Calculated properties

* low-density amorphous InGaZnO₄ (5.24 g/cm³), O atom (neighbours Ga at 1.78 Å (which has 2 O), Zn at 1.94 Å (4 O), Zn at 1.96 Å (4 O); 2.9 Å from the defect) at an O vacancy holding one H (charge 0; as H on metal; the missing O was bonded to 2 Ga and 1 Zn; nearest metals Ga at 1.7 Å, Ga at 1.8 Å, Zn at 3.1 Å, Zn at 3.4 Å and In at 3.8 Å): r2SCAN meta-GGA (remark: a learned potential made the glass; this form is never the stable one in HSE06) l = 0 component of the spin population in the atom's PAW augmentation sphere 0.003 electrons, p-orbital spin population in the atom's PAW sphere 0.069 electrons